DFT results

* La3AgSiSe7 (P6_3, #173): r2SCAN mean longitudinal optical phonon energy 23 meV
* marcasite-type RuTe2 (Pnnm): r2SCAN mean longitudinal optical phonon energy 29 meV
* Hf2Pd2AlSb (I-42d, #122): r2SCAN mean longitudinal optical phonon energy 25 meV
* LaZnAsO (R-3m, #166): r2SCAN mean longitudinal optical phonon energy 41 meV
* Li6WN4 (P4_2/nmc, #137): r2SCAN mean longitudinal optical phonon energy 83 meV
* RhGeS (P2_1, #4): r2SCAN mean longitudinal optical phonon energy 28 meV
* ErAgTe2 (P-42_1m, #113): r2SCAN+rVV10 and r2SCAN mean longitudinal optical phonon energy 18 meV
* YAg3Te3 (R-3, #148): r2SCAN+rVV10 and r2SCAN mean longitudinal optical phonon energy 19 meV
* SrLaCuTe3 (Cmcm, #63): r2SCAN+rVV10 and r2SCAN mean longitudinal optical phonon energy 18 meV
* ThNBr (P4/nmm, #129): r2SCAN+rVV10 and r2SCAN mean longitudinal optical phonon energy 44 meV
* NbBr4 (C2/m, #12): r2SCAN+rVV10 and r2SCAN mean longitudinal optical phonon energy 22 meV
* RbGa3(SeO3)2F6 (P63mc): r2SCAN mean longitudinal optical phonon energy 34 meV
* cubic spinel Zn2GeO4 (Fd-3m): r2SCAN mean longitudinal optical phonon energy 70 meV
* Cu3TaTe3Se (R3m): r2SCAN+rVV10 and r2SCAN mean longitudinal optical phonon energy 21 meV
* pyrochlore Ca2Sb2O7: r2SCAN mean longitudinal optical phonon energy 70 meV
* AlSiTe (R-3m, #166): r2SCAN+rVV10 and r2SCAN mean longitudinal optical phonon energy 37 meV
* ordered InAs0.75P0.25 (P-43m, #215): r2SCAN+rVV10 and r2SCAN mean longitudinal optical phonon energy 32 meV
* CaCuScTe2Se (Cmcm, #63): r2SCAN mean longitudinal optical phonon energy 27 meV
* YMgScS4 (Imma, #74): r2SCAN mean longitudinal optical phonon energy 44 meV
* rhombohedral LaAlO3: r2SCAN mean longitudinal optical phonon energy 70 meV
* MgHfN2 (I4_1/amd, #141): r2SCAN mean longitudinal optical phonon energy 81 meV
* PbIF (P4/nmm, #129): r2SCAN+rVV10 and r2SCAN mean longitudinal optical phonon energy 21 meV
* inverse perovskite LiBaH3: r2SCAN mean longitudinal optical phonon energy 117 meV
* MgAl2GeN4 (I-42m, #121): r2SCAN mean longitudinal optical phonon energy 104 meV